{"formula": "orthorhombic CaInAl", "sg": "Pnma, No. 62", "xc": "r²SCAN", "calculated band gap [eV]": 0.00}
{"formula": "BaCaO2", "sg": "P4/mmm", "xc": "r²SCAN", "enthalpy of formation [eV per atom]": -2.78}
{"formula": "triclinic SiP₂OF₂", "sg": "P1, No. 1", "case": "gap: HSE06, wavelength: 589, thickness: 500", "xc": "an independent-particle absorption spectrum (r2SCAN+rVV10, shifted to HSE06's gap)", "calculated optical absorption edge minus bandgap [eV]": 0.00, "refractive index n (λ = 589 nm)": 2.10, "birefringence at 589 nm": 0.549}
{"formula": "cubic Th₄Os₃", "sg": "I4̄3d, No. 220", "xc": "r²SCAN", "magnetic moment per atom [μB per atom]": 0.00}
{"formula": "cubic La₃SnO", "sg": "Pm3̄m, No. 221", "xc": "r²SCAN", "ρ(300 K) [μΩ cm]": 43.4}
{"formula": "trigonal Ba₂MgH₆", "sg": "P3̄m1, No. 164", "xc": "r²SCAN", "volume [Å³/atom]": 14.1}
{"formula": "Cs4ZnGe3Cl12", "sg": "R3m", "xc": "r²SCAN", "high-frequency dielectric constant": 3.79}
{"formula": "rhombohedral CrGeTe₃", "sg": "R3̄, No. 148", "xc": "r2SCAN+rVV10", "mh* along the heaviest direction [mₑ]": 5.64, "vertical energy spacing from the valence band edge to the next band below [eV]": 0.00, "minimum interband spacing to the next-higher band over near-edge electron states [eV]": 0.54, "minimum energy spacing between the highest and second-highest valence bands near the band edge [eV]": 0.00}
{"formula": "AlTaO4", "sg": "I41md", "xc": "r2SCAN, of the electrons alone, at long wavelengths", "index of refraction (n)": 2.076, "Δn": 0.027}
{"formula": "CsPdBr3", "sg": "Fmmm", "xc": "r2SCAN+rVV10", "density ρ [g/cm3]": 3.94, "cohesive energy (E_coh) [eV per atom]": 2.92}
{"formula": "hexagonal Tc₂Os", "sg": "P6₃/mmc, No. 194", "xc": "linear response in PBEsol", "electron-phonon coupling constant λ": 0.64}
{"formula": "rhombohedral Cs₆LiPb₈", "sg": "R3̄, No. 148", "xc": "r2SCAN+rVV10", "magnetic moment per atom [μB per atom]": 0.06}
{"formula": "orthorhombic PbSn₂Se₃", "sg": "Cmc2₁, No. 36", "xc": "r2SCAN+rVV10", "density ρ [g/cm3]": 6.83, "signed distance to the hull of all other phases (positive above) [meV/atom]": 18, "cohesive energy (E_coh) [eV per atom]": 3.55}
{"formula": "Na3AgCl4", "sg": "Pm-3m", "xc": "r²SCAN", "ε∞ (r2SCAN)": 2.93}
{"formula": "γ-GaSe", "sg": "R3m, No. 160", "xc": "the Wannier-Mott model (on r2SCAN's masses and permittivity)", "Wannier-Mott exciton radius [angstrom]": 43.2, "exciton binding energy Eb (Wannier–Mott model) [eV]": 0.024}
{"formula": "LaRhP", "sg": "I41md", "xc": "linear response in PBEsol", "electron-phonon coupling constant λ": 0.63, "experimental value": "electron–phonon coupling constant 0.52"}